DFT results

Fe₂K₂Rb₄O₅ (C2/m, no. 12)
functional: r²SCAN+U
largest magnetic moment from the spin density integrated over an atomic sphere: 3.21 Bohr magnetons